compound & space group & case & functional & remark & separation of the neighboring carbon atoms pulled apart most when sheared to 21% strain [Å] & separation of the neighboring carbon atoms pulled apart most when sheared to 24.5% strain [Å] & separation of the neighboring carbon atoms pulled apart most when sheared to 25.4% strain [Å] & separation of the neighboring carbon atoms pulled apart most when sheared to 26.2% strain [Å] & separation of the neighboring carbon atoms pulled apart most when sheared to 28% strain [Å] & separation of the neighboring carbon atoms pulled apart most when sheared to 31.5% strain [Å] \\
\hline
C & P63/mmc, #194 & graphitic phase, sheared on the (10-10) plane in the [-12-10] direction, remaining stresses zero & r²SCAN+rVV10 & past the first instability in r2SCAN+rVV10 & 1.529 & 1.553 & 1.559 & 1.567 & 1.581 & 1.611 \\